DFT results

Compound  Symmetry  Case  Theory  Remark  Result
non-crystalline SiOCN with 11 atom % H (represented by Si$_{40}$O$_{40}$N$_{18}$C$_{10}$H$_{14}$)  -  reaction Si-C + H2 → Si-H + H-C of one molecule with one Si-C bond, one typical scissile bond of 1.84 Å, first coordination shell of the attacked Si: 1 O, 2 N, 1 C, of the leaving C: 2 H, 2 Si at 106°, 113° and 114° from the bond  transition-state theory on r2SCAN+rVV10  not checked against measurements; the glass is a bond-switching model; other bonds change too; no tunnelling or back reaction  decadic logarithm of the kinetic prefactor in s⁻¹ with the zero-point vibrational term at 25 °C 8.3; log10 of the rate constant in s⁻¹ from the pre-reaction complex at 400 °C -16.4; log₁₀ k$_{eff}$ (effective rate per bond in s⁻¹, equilibrium with 1 bar gas, 400 °C) -18.9; decadic logarithm of the kinetic prefactor in s⁻¹ with the zero-point vibrational term at 400 °C 8.8; log10 of the rate constant in s⁻¹ from the pre-reaction complex at 900 °C -5.7; log₁₀ k$_{eff}$ (effective rate per bond in s⁻¹, equilibrium with 1 bar gas, 900 °C) -8.2
interstitial O in amorphous In-Ga oxide (In:Ga = 1:2)  -  at a site where it rests at charge 0 as a peroxide ion, with O bonded to Ga at 2.00 Å, In at 2.27 Å, and O bonded to Ga at 1.91 Å, Ga at 2.02 Å  DD-PBE0  a learned potential made the glass; not checked against measurements, and a related check on crystals missed; one site in one model  transition level ε(2−/0) measured down from the CBM 1.61 eV; transition level ε(2−/0) measured from the VBM 2.45 eV
a-SiO$_2$ functionalized with OH at 4.1 groups/nm²  -  surface O atom (bonded to Si, and to Si of the adsorbate; 0.3 Å below the adsorbate-free surface's top heavy atom; one of 2 alike) beside the adsorbed product of the step O-H* + O-Si(nPr)(OMe)2* → (O)2Si(nPr)(OMe)* + MeOH (earlier: Si(nPr)(OMe)3 binds at O-H and loses OMe as MeOH), adsorbate coverage of 0.69 per nm²  r2SCAN ΔSCF on r2SCAN+rVV10 geometries  its lab check passed, but had no case like this; one small patch, and a learned potential made the glass; the surface is metastable, as it has a lower form; the product may have lower forms  BE(O 1s) relative to E$_{vac}$ of the surface prior to adsorption (single-line experimental calibration) 538.18 eV; O 1s binding energy shift relative to the substrate peak -0.02 eV; O 1s core-level shift excluding final-state screening, relative to the same line of the substrate -0.09 eV; screening component of the substrate-referenced oxygen 1s binding-energy shift 0.07 eV
amorphous oxide with a metal composition of In:Ga:Zn = 1:1:2  -  O atom (neighbours Zn at 1.90 Å (which has 4 O), Zn at 1.91 Å (4 O), Zn at 1.97 Å (4 O); 3.0 Å from the defect) at an O vacancy holding one H (charge -1; as H on metal; the missing O was bonded to 2 Ga and 1 Zn; nearest metals Ga at 1.6 Å, Zn at 2.0 Å, In at 3.0 Å, Zn at 3.2 Å and Zn at 3.4 Å)  LAK ΔSCF on r2SCAN geometries  not checked against measurements; a learned potential made the glass; it may ionize in a larger cell; metals trap two of the electrons, and in HSE06 such forms are almost never as stable as charge +1; includes a lasting rearrangement of the glass; without the cell's charged background, about 0.2 eV higher per unit of positive charge  XPS chemical shift ΔE$_b$ of the O 1s level relative to its mean in the defect-free film -0.84 eV
nickel–rhenium neutral-atom pair in isolation  -  lowest electronic state obtained, classical binary collision, repulsive part of the potential only, nickel on rhenium at rest, incident energy in the lab frame  scalar-relativistic r2SCAN  not checked against measurements  stopping cross section due to elastic nuclear collisions at 132 eV 193 eV Å²; stopping cross section due to elastic nuclear collisions at 395 eV 384 eV Å²; stopping cross section due to elastic nuclear collisions at 1315 eV 753 eV Å²; stopping cross section due to elastic nuclear collisions at 3946 eV 1280 eV Å²
the reaction CH3C(CH)OH* → CH3C(C)OH* + H* on Ru/Si-terminated CsCl-type RuSi(110)  -  -  rev-vdW-DF2  this method missed its lab check  transition-state energy relative to the adsorbed reactant 0.20 eV
isolated Rh atom on suspended single-layer h-BN with a V_B defect whose 3 nearest-neighbour atoms are replaced by O  -  -  r2SCAN+rVV10  not checked against measurements  through-plane migration barrier across the sheet from the deepest site 1.75 eV
hydroxyl-covered (0001) face of alpha-Al$_2$O$_3$ with 15.3 bridged OH groups/nm²  -  band of the symmetric Si-C stretch of CH3 bonded to Si (one mode per cell) at the reacting site after the step O-H* + SiMe3(NMe2) → O-SiMe3* + HNMe2, 1.4 nm² per periodic cell  r2SCAN+rVV10  not checked against measurements; the product may have lower forms  IR intensity per cell with the field normal to the surface 1.0 km/mol
the gas-phase dissociation Ir(N2) → Ir + N2  -  -  r2SCAN-D4//ωB97X-D3(BJ)  not checked against measurements  bond dissociation energy at 0 K 1.32 eV
(103) VAl$_3$ surface  I4/mmm  outer planes as cut: V/Al/Al/Al at depths of 0.0/0.6/1.1/1.7 Å, axes: 3.8 × 3.8 × 8.3 Å  RPBE//rev-vdW-DF2  not checked against measurements  work function Φ 3.57 eV
NH$_2$- and NH-covered beta-phase Si$_3$N$_4$(0001) (6.0 and 6.0 per nm², respectively)  -  C atom (in C7H13HfN2; bonded to 3 H and N; one of 2 alike) of the adsorbed product of the step N-Hf(C5H5)(NMe2)2* + NH3 → N-Hf(C5H5)(NH2)(NMe2)* + HNMe2 (earlier: HfCp(NMe2)3 binds at N-H and loses NMe2 as HNMe2), adsorbate coverage of 0.67 per nm²  r2SCAN ΔSCF on r2SCAN+rVV10 geometries  not checked against measurements; the product may have lower forms  XPS C 1s chemical shift referenced to C bonded to 3 H and one N in gaseous tris(dimethylamido)cyclopentadienylhafnium -1.04 eV; initial-state contribution to the C 1s core-level shift relative to C bonded to 3 H and N in gas-phase HfCp(NMe2)3 -0.35 eV; relaxation contribution to the C 1s XPS chemical shift relative to carbon bonded to 3 H and one N in gas-phase tris(dimethylamido)cyclopentadienylhafnium -0.69 eV
interstitial oxygen in amorphous indium zinc oxide (In:Zn = 1:2)  -  site-averaged, Fermi level at the conduction band minimum (n-type limit), ½O$_2$ reference  r2SCAN  a learned potential made the glass; not checked against measurements, and a related check on crystals missed  E$_f$ (q = 0) 0.61 eV; E$_f$ (q = -2) -0.44 eV